First-principles data

Within PBEsol, CdAl<sub>4</sub>As<sub>4</sub>Te [R3m, No. 160] is found to have a lowest ω<sub>opt</sub>(Γ) (< 0 if imaginary) of 27.48 cm⁻¹.
BiS<sub>2</sub> (bismuth disulfide) [C2/m, No. 12] was studied in MACE-MPA-0+D3(BJ) (machine-learned potential), where its lowest ω<sub>opt</sub>(Γ) (< 0 if imaginary) equals 26.25 cm⁻¹.
Within r²SCAN, BaVPO<sub>6</sub> [P312, No. 149] (using the BaVAsO<sub>6</sub> cell parameters) is found to have a lowest ω<sub>opt</sub>(Γ) (< 0 if imaginary) of -141.3 cm⁻¹, a direction-averaged optical dielectric constant of 4.335 and a directionally averaged long-wavelength refractive index of 2.082.
Within PET-OMAD-S (machine-learned potential), intermetallic Ti<sub>3</sub>CoIr<sub>2</sub>Al<sub>6</sub> [Cmmm, No. 65] (external pressure of 15 GPa) is found to have a lowest ω<sub>opt</sub>(Γ) (< 0 if imaginary) of 116.3 cm⁻¹.
Within PBEsol, LiTaF6 [Fm-3m] is found to have a lowest ω<sub>opt</sub>(Γ) (< 0 if imaginary) of 13.20 cm⁻¹.
the strontium actinium aluminum oxide SrAcAlO<sub>4</sub> [I4mm, No. 107] was studied in SevenNet-0+D3(BJ) (machine-learned potential), where its lowest ω<sub>opt</sub>(Γ) (< 0 if imaginary) equals 106.6 cm⁻¹.
intermetallic Zr<sub>4</sub>RuPd [P4/mmm, No. 123] was studied in HSE06, where its lowest ω<sub>opt</sub>(Γ) (< 0 if imaginary) equals 74.91 cm⁻¹.
Within r²SCAN, rock-salt ScS [Fm-3m] (+3.6% uniaxial strain along [110], other dimensions held) is found to have a lowest ω<sub>opt</sub>(Γ) (< 0 if imaginary) of 278.3 cm⁻¹.
Within HSE06, Cu<sub>2</sub>Al<sub>2</sub>SSe<sub>3</sub> [C2, No. 5] is found to have a lowest ω<sub>opt</sub>(Γ) (< 0 if imaginary) of 64.94 cm⁻¹.
Within PBEsol, zinc blende cobalt mononitride (ε_[110] = -1.5%, uniaxial) is found to have a lowest ω<sub>opt</sub>(Γ) (< 0 if imaginary) of 636.2 cm⁻¹.
W2IrRh [P4/mmm] was studied in HSEsol, where its lowest ω<sub>opt</sub>(Γ) (< 0 if imaginary) equals 121.2 cm⁻¹.
Within r²SCAN, the zirconium tin oxide ZrSnO<sub>4</sub> [Cmmm, No. 65] (external pressure of 8 GPa) is found to have a lowest ω<sub>opt</sub>(Γ) (< 0 if imaginary) of 84.75 cm⁻¹.
Within MACE-MPA-0 (machine-learned potential), Ca3PdAl3Ge2 [P-62m] is found to have a lowest ω<sub>opt</sub>(Γ) (< 0 if imaginary) of 92.06 cm⁻¹.
Ga2Al4PNAs4 [Cm] (+4.5% shear strain between [001] and [010]) was studied in r²SCAN, where its lowest ω<sub>opt</sub>(Γ) (< 0 if imaginary) equals 81.72 cm⁻¹.
Within MACE-MPA-0 (machine-learned potential), intermetallic AuAg<sub>3</sub> [I4/mmm, No. 139] (-3% (001) biaxial strain) is found to have a lowest ω<sub>opt</sub>(Γ) (< 0 if imaginary) of 78.80 cm⁻¹.
Within r²SCAN, intermetallic AgNi<sub>2</sub>Co<sub>3</sub> [P4/mmm, No. 123] is found to have a lowest ω<sub>opt</sub>(Γ) (< 0 if imaginary) of 76.94 cm⁻¹.